{"formula": "tetragonal La5Zn4Ga", "sg": "No. 123", "xc": "r2SCAN", "log moment slope with log volume": 2.23, "hydrostatic bulk modulus [GPa]": 49.4}
{"formula": "monoclinic C18H14Te", "sg": "No. 15", "xc": "r²SCAN+rVV10", "theoretical band gap [eV]": 2.53}
{"formula": "vacancy-ordered double perovskite Cs2HfI6", "xc": "r²SCAN+rVV10", "gap slope with pressure [meV/GPa]": -102, "theoretical gap slope with log volume [eV]": 1.42, "theoretical least direct gap slope with log volume [eV]": 1.49, "hydrostatic bulk modulus [GPa]": 13.9}
{"formula": "orthorhombic NbPdPt2", "sg": "No. 59", "xc": "r2SCAN", "states at the Fermi level [per eV per atom]": 0.45}